DFT-PBEsol predicts that ST12 germanium ((100) in-plane biaxial strain of +1.5%) has a computed E<sub>g</sub> of 0.31 eV.
GW (G0W0@r²SCAN) predicts that Bi<sub>2</sub>CuLiO<sub>2</sub>S<sub>2</sub> [P-4m2] has a computed E<sub>g</sub> of 1.34 eV.
DFT (LDA) gives Au<sub>4</sub>In [Imma] a computed E<sub>g</sub> of 0.00 eV.
PBEsol+DMFT gives Si<sub>2</sub>Ti<sub>2</sub>V [P4/mbm] a computed E<sub>g</sub> of 0.00 eV.
mTASK predicts that W2CoAg [Pmm2] (at 8 GPa) has a computed E<sub>g</sub> of 0.00 eV.
optPBE-vdW predicts that antiferroelectric PZO ((001) in-plane biaxial strain of +3%) has a computed E<sub>g</sub> of 2.91 eV.
AM05 gives As<sub>2</sub>CuMg<sub>2</sub>O<sub>8</sub> [P-1] a computed E<sub>g</sub> of 0.54 eV.
hybrid DFT (HSE06) gives Br<sub>6</sub>K<sub>2</sub>Ta [Fm-3m] (under uniaxial strain of +2.4% in the [110] direction) (remark: doubtful) a computed E<sub>g</sub> of 0.00 eV.
r²SCAN+D3(BJ) gives HfTe<sub>6</sub>TiZr [Cm] (under uniaxial strain of +2% in the [010] direction) a computed E<sub>g</sub> of 0.00 eV.
GW (G0W0@r²SCAN) predicts that Rb4IrO4 [C2/m] has a computed E<sub>g</sub> of 2.84 eV.
HSE06+D3 predicts that C<sub>2</sub>H<sub>6</sub>Hg [P2<sub>1</sub>/c] has a computed E<sub>g</sub> of 5.34 eV.
PBE0 predicts that α-PbO2-type magnesium hydride (under uniaxial strain of +1.6% in the [010] direction) has a computed E<sub>g</sub> of 5.55 eV.
DFT-PBEsol predicts that CNNb<sub>2</sub> [P-3m1] has a computed E<sub>g</sub> of 0.00 eV.
optB88-vdW predicts that niobium diphosphide [C2/m] ((001) in-plane biaxial strain of +3%) has a computed E<sub>g</sub> of 0.00 eV.
DSH gives BiKO<sub>6</sub>Zr<sub>2</sub> [R3] a computed E<sub>g</sub> of 5.72 eV.
SCC-DFTB+LJ (tight binding) gives C22H18O2 [P-1] (at 1 GPa) a computed E<sub>g</sub> of 2.48 eV.